Q: What does rev-vdW-DF2//r2SCAN+rVV10 give for the reaction Zr* + 4 F* + 3 HNMe2(g) → Zr vacancy + ZrF(NMe2)3(g) + 3 HF(g) at a top Zr atom (originally bonded to 6 F) on amorphous ZrF4 (1.39 nm² cell) (remark: r2SCAN+rVV10 missed its lab check on which materials etch; one site of one small amorphous model)?
A: The overall reaction energy per removed atom is 5.79 eV.

Q: What does r2SCAN give for an unsupported (100) film with a thickness of 3.15 nm, made of OsAl [No. 221] (21 atomic planes, both outermost planes Al, [011] transport at 300 K) (remark: not checked against measurements)?
A: The width-normalized ballistic conductance at ΔEF = -0.2 eV is 51.6 G₀/nm, the width-normalized ballistic conductance at ΔEF = -0.1 eV is 49.4 G₀/nm, the width-normalized ballistic conductance at ΔEF = +0.1 eV is 43.7 G₀/nm and the width-normalized ballistic conductance at ΔEF = +0.2 eV is 38.3 G₀/nm.

Q: What does HSE06 give for In_i point defect near the interface of a-HfO₂ on a-In₃GaZn₂O₈ (on the amorphous HfO₂ side of interface 1 at 0.5 Å, 5 O neighbours in the +3 state and 5 O + 1 Zn in the +1 state) (remark: one site in one model; one charge is only metastable; includes a wider rearrangement of the stack; the defect moves or rebonds away from this site; this method missed its lab check; includes rebonding)?
A: The energy of the vertical +2 → +3 charge transition level measured from the valence band edge of amorphous In₃GaZn₂O₈ is 0.67 eV, the relaxation energy after the vertical transition from charge +2 to +3 is 2.59 eV and the ΔQ = (Σ mi ΔR_i²)^½ between charge states +3 and +2 is 34.3 amu^½ Å.

Q: What does ωB97M-V/C-PCM//B3LYP-D4 with no outer waters give for the aqueous equilibrium [WO3(H2SiO4)]²⁻ + H4SiO4 + H2O ⇌ [WO2(H2SiO4)(H3SiO4)(OH)(H2O)]²⁻ (ligand, in any protonation state: silicate) (remark: not checked against measurements, and ωB97M-V/SMD's mean absolute error on binding constants is 9.3 log units)?
A: The common logarithm of the reaction equilibrium constant at 25 °C is 5.1.